1. Lu$_2$Al$_2$GaN$_5$ (space group R$\bar{3}$m): SevenNet-l3i5 (machine-learned potential) volume per atom 10.6 Å³/atom
2. MgPtPdSi (space group F$\bar{4}$3m): SCAN+rVV10 volume per atom 14.0 Å³/atom
3. LaIr2B2N (space group I4/mmm), +1.6% uniaxial strain along [001]: r²SCAN volume per atom 12.9 Å³/atom
4. MgGaN (space group P4/nmm): BEEF-vdW volume per atom 13.0 Å³/atom
5. Zr$_2$GaC (space group R3m): r²SCAN volume per atom 17.0 Å³/atom
6. O1-NiO$_2$: vdW-DF2 (remark: doubtful: it relaxed to a cell whose proportions differ from the given one's by over 8%) volume per atom 10.6 Å³/atom
7. Ni2Cu3Al3 (space group P-62m): EAM (force field) volume per atom 14.0 Å³/atom
8. Ga$_3$Al$_2$N$_2$Sb$_3$ (space group R3m): SevenNet-l3i5 (machine-learned potential) volume per atom 21.7 Å³/atom
9. Al$_5$AsSb$_4$ (space group Imm2), at 0.5 GPa: PBEsol volume per atom 27.7 Å³/atom
10. Ba$_2$PdPtH$_8$ (space group C2/m): BLYP volume per atom 15.5 Å³/atom
11. CdHg$_3$ZnS$_5$ (space group R3m), at 2 GPa: AM05 volume per atom 23.5 Å³/atom
12. SrLaAuGa (space group F$\bar{4}$3m): r²SCAN volume per atom 27.5 Å³/atom
13. InAl$_2$GaO$_6$ (space group Cm): SOGGA volume per atom 10.8 Å³/atom
14. Ag$_4$Al$_3$ (space group Immm), (001)-plane biaxial strain: +2%: BEEF-vdW volume per atom 17.7 Å³/atom
15. TaNb$_4$Mo (space group Cmmm): r2SCAN+SOC volume per atom 17.5 Å³/atom
16. LiBC$_4$N$_4$ (space group P$\bar{4}$3m): PET-OMat-S (machine-learned potential) volume per atom 17.0 Å³/atom